First-principles data

## Ti5Ir7 (P-3m1)
PBEsol results
energy of formation: -0.55 eV per atom

## C16H11BrO (P1)
LDA results
hole mass (harmonic mean over directions): 2.652 m_e

## Y6P2SbAs3 (Cm)
BEEF-vdW results
remark: doubtful: it includes the strain energy of another functional's geometry
energy of formation: -1.49 eV per atom

## rutile SnO2, biaxially strained by -2.25% in the (100) plane
MACE-MPA-0 (machine-learned potential) results
energy relative to the unstrained cell: 10.13 meV/atom
mean in-plane stress, positive in tension: -5.756 GPa

## Ce2Rh3Al (R-3m), at the lattice parameters of La2Rh3Al
PBEsol results
calculated band gap: 0.00 eV

## TaCoIr (Pmm2)
MACE-MPA-0 (machine-learned potential) results
energy of formation: -0.41 eV per atom

## Ru6CoCu (Pm-3)
LDA results
remark: doubtful: it includes the strain energy of another functional's geometry
energy of formation: 0.47 eV per atom

## Zr3TaV8 (R3m)
SevenNet-0 (machine-learned potential) results
remark: without LO-TO splitting
top optical phonon: 174 cm⁻¹

## MnCoGe (I4mm)
r2SCAN results
remark: doubtful: it relaxed to a cell whose proportions differ from the given one's by over 8%
Poisson's ratio (Hill average): 0.336
longitudinal speed of sound in a polycrystal: 4.580 km/s
transverse speed of sound in a polycrystal: 2.278 km/s
elastic Debye temperature: 322.1 K

## CoAl2 (Fddd)
PBEsol results
density of states within about 0.4 eV of the Fermi level: 0.687 states/eV per atom

## 33R-SiC, pressure: 8 GPa
r2SCAN results
calculated smallest direct gap: 3.567 eV
experiment: SiC (cubic, F-43m) at ambient pressure: smallest direct gap 6.0 eV (300 K)

## MnB4 (Immm), (001)-plane biaxial strain: +1.5%, cell clamped out of plane
PBEsol+DMFT results
largest lasting moment of a d shell in the paramagnet: 0.467 μB
largest instantaneous moment of a d shell: 1.807 μB
mass enhancement of the quasiparticles: 1.981

## Pb2CaB6O12 (R-3)
rev-vdW-DF2 results
calculated band gap: 4.19 eV

## Ca4BiSe2Cl (I4/mmm)
PBEsol results
energy of formation: -1.71 eV per atom

## ZrRhP (Pnma)
HSEsol results
volume: 14.8 Å³ per atom

## W2Ir3Zn (P4/mmm)
PBEsol results
energy of formation: -0.30 eV per atom